DFT results

According to HSE06 with spin–orbit coupling, electrons in BaSrSn (Pnma) has a Seebeck coefficient (1e+18 cm⁻³ doping, 600 K) of -194 μV/K, a Seebeck coefficient (1e+19 cm⁻³ doping, 600 K) of -303 μV/K, a Seebeck coefficient (1e+20 cm⁻³ doping, 600 K) of -152 μV/K and a Seebeck coefficient (1e+21 cm⁻³ doping, 600 K) of -57 μV/K.
At the DFT-r2SCAN level, YNiSb (F-43m) shows an Y root mean square displacement (1D RMSD) at 298 K of 0.072 Å, a Ni root mean square displacement (1D RMSD) at 298 K of 0.084 Å and a Sb root mean square displacement (1D RMSD) at 298 K of 0.070 Å.